Simulation summary

BiZrBaNaO6 (space group #216)
functional: SCAN
theoretical band gap: 1.5 eV